amorphous In-Ga-Zn oxide (In:Ga:Zn = 10:1:1), In atom (bonded to 5 O; 2.76 Å from the defect) at interstitial H (charge -1; as H on metal; nearest metals In at 1.8 Å, In at 2.8 Å, Zn at 2.9 Å, Ga at 3.2 Å and In at 3.2 Å) by HSE06 on r2SCAN geometries (remark: such values missed their lab check, which had only other elements; a learned potential made the glass; usually not the lowest form at this charge; includes a lasting rearrangement of the glass) -> C_Q(¹¹⁵In) 258 MHz
amorphous In-Ga-Zn-O (In:Ga:Zn = 3:2:1), In atom (bonded to 5 O at 2.09 to 2.21 Å), pristine, quenched model 8 by r2SCAN with semicore states (remark: such values missed their lab check, which had only other elements; a learned potential made the glass) -> C_Q(¹¹⁵In) -134 MHz
amorphous oxide of In and Ga in the atomic ratio 1:2, In atom (bonded to 6 O; 3.66 Å from the defect) at an O vacancy holding two H (charge 0; as two H on metals; the missing O was bonded to 2 In and 1 Ga; nearest metals Ga at 1.9 Å, Ga at 2.7 Å, In at 2.9 Å, Ga at 3.2 Å and In at 3.3 Å) by HSE06 on r2SCAN geometries (remark: such values missed their lab check, which had only other elements; a learned potential made the glass) -> C_Q(¹¹⁵In) 197 MHz
amorphous In-Ga-Zn-O (In:Ga:Zn = 2:1:3), In atom (neighbours O at 2.10, 2.11, 2.15, 2.27 and 2.41 Å; H at 1.90 Å; nearest metal In at 3.17 Å; 1.9 Å from the defect) at an O vacancy holding one H (charge -1; as H on metal; the missing O was bonded to 2 In and 2 Zn; nearest metals In at 2.2 Å, In at 2.3 Å, Zn at 2.4 Å, Ga at 2.9 Å and Zn at 3.0 Å) by DFT (r2SCAN) (remark: such values missed their lab check, which had only other elements; a learned potential made the glass; it may ionize in a larger cell; metals trap two of the electrons, and in HSE06 such forms are almost never as stable as charge +1; the sign means little, as η is near 1) -> C_Q(¹¹⁵In) -150 MHz, electric field gradient asymmetry parameter 0.93
amorphous In-Ga-Zn-O (In:Ga:Zn = 5:1:6), In atom (bonded to 5 O at 2.08 to 2.15 Å), pristine, quenched model 5 by r2SCAN with semicore states (remark: such values missed their lab check, which had only other elements; a learned potential made the glass) -> C_Q(¹¹⁵In) 277 MHz
amorphous In-Ga-Zn-O (In:Ga:Zn = 4:1:1), In atom (bonded to 5 O; 3.53 Å from the defect) at an O vacancy holding one H (charge -1; as H on metal; the missing O was bonded to 1 In and 2 Ga; nearest metals Ga at 1.6 Å, In at 1.7 Å, Ga at 2.1 Å, In at 3.5 Å and In at 3.6 Å) by HSE06 on r2SCAN geometries (remark: such values missed their lab check, which had only other elements; a learned potential made the glass; it may ionize in a larger cell; metals trap two of the electrons, and in HSE06 such forms are almost never as stable as charge +1; the sign means little, as η is near 1) -> C_Q(¹¹⁵In) -339 MHz
amorphous oxide of In and Zn in the atomic ratio 1:1, In atom (bonded to 6 O; 3.99 Å from the defect) at interstitial H (charge -1; as H on metal; nearest metals Zn at 1.6 Å, In at 1.9 Å, Zn at 2.2 Å, In at 3.2 Å and In at 3.2 Å) by HSE06 on r2SCAN geometries (remark: such values missed their lab check, which had only other elements; a learned potential made the glass; usually not the lowest form at this charge) -> C_Q(¹¹⁵In) -184 MHz
amorphous oxide of In and Zn in the atomic ratio 1:3, In atom (bonded to 5 O; 3.58 Å from the defect) at interstitial H (charge +1; as a hydroxyl; nearest metals Zn at 2.3 Å, Zn at 2.4 Å, In at 2.7 Å, Zn at 2.9 Å and Zn at 3.2 Å) by DFT (r2SCAN) (remark: such values missed their lab check, which had only other elements; a learned potential made the glass; includes a lasting rearrangement of the glass) -> C_Q(¹¹⁵In) 62 MHz, electric field gradient asymmetry parameter 0.87